[rev-vdW-DF2] BiBa6B3S12 [P21/c]: calculated bandgap energy = 2.46 eV
[G0W0 from r2SCAN+U with spin-orbit coupling] CrOCl [Pmmn], structure optimized with r2SCAN+rVV10+U: calculated bandgap energy = 3.38 eV [observed: band gap = 3.2 eV]
[QSGW with the vertex] B4C [Cm], r2SCAN-optimized structure: calculated bandgap energy = 4.16 eV [observed: B4C (rhombohedral, R-3m): band gap = 2.1 eV (298 K, listed as direct)]
[HSEsol] Cd2SrSb2 [P-3m1]: calculated bandgap energy = 0.60 eV
[G0W0 from r2SCAN, plus r2SCAN's shift by spin-orbit coupling] 1T-ZrSe2 [P-3m1], on the r2SCAN+rVV10 structure: calculated bandgap energy = 1.08 eV [observed: band gap = 1.1 eV (1T)]
[r2SCANh] KZn4(BO3)3 [P2/c]: calculated bandgap energy = 4.39 eV
[HSE06+D3] diamond cubic Sn: calculated bandgap energy = 0.00 eV [observed: band gap = 0.0 eV (α, 300 K)]
[HSE06 with spin-orbit coupling] wurtzite MgTe, cell and ions relaxed in r2SCAN+rVV10: calculated bandgap energy = 3.09 eV [observed: band gap = 3.49 eV (β, wurtzite, direct)]